First-principles data

crystal; space group; case; theory; result
ScZrAu2Ga2; No. 187; -; r2SCAN; "principal component of the electric field gradient at the gold site 19.5 ×10²¹ V/m²; EFG asymmetry parameter η at the Au site 0.00; magnitude of the Au quadrupole coupling constant 258 MHz; highest Au NQR frequency 129 MHz"
TiVNi6; No. 187; -; r²SCAN+SOC; "MAE/V -0.093 MJ/m³; E_MCA -0.052 meV per magnetic atom"
Cu3Ta7O19; P63/m; holes; HSE06; "thermoelectric power at 900 K and a carrier density of 1e+18 cm⁻³ 786 μV/K; thermoelectric power at 900 K and a carrier density of 1e+19 cm⁻³ 587 μV/K; thermoelectric power at 900 K and a carrier density of 1e+20 cm⁻³ 389 μV/K; thermoelectric power at 900 K and a carrier density of 1e+21 cm⁻³ 192 μV/K"
VZn; No. 67; -; r2SCAN; E_hull 42 meV atom⁻¹
FeIr3; No. 65; -; r²SCAN+SOC; "m_orb(Fe) for M ∥ b 0.069 μ_B; mL(Fe) with spins along the a direction 0.116 μ_B"
MnAuAl; No. 123; 197Au Mössbauer spectrum; r2SCAN; "Au quadrupole splitting -0.41 mm/s; principal component of the electric field gradient at the gold site -3.84 ×10²¹ V/m²; EFG asymmetry parameter η at the Au site 0.00"
NaBiCu2F8; No. 97; -; r2SCAN; "rms vibrational amplitude of fluorine in the c direction at 298 K 0.136 Å; u_rms of F perpendicular to c at 298 K 0.125 Å"
AgMgRuF6; No. 163; -; r2SCAN; "average QTAIM atomic volume of Ag 20.2 Å3; average QTAIM atomic volume of Mg 4.5 Å3; average QTAIM atomic volume of Ru 12.6 Å3; average QTAIM atomic volume of F 14.7 Å3"